Computed values

Q: What does r2SCAN+rVV10 give for the reaction LaCp3 → C15H14La* + H* (by C-H scission, with the H going to the surface's N; LaCp3 = tris(cyclopentadienyl)lanthanum) on clean (100) surface of TiN (1.16 nm² supercell)?
A: The Bader atomic charge of the Ti atom taking part in the reaction, at the transition state is 1.87 e, the Bader atomic charge of the N atom taking part in the reaction, at the transition state is -1.73 e, the Bader atomic charge of the C atom taking part in the reaction, at the transition state is -0.55 e and the Bader atomic charge of the H atom taking part in the reaction, at the transition state is 0.36 e.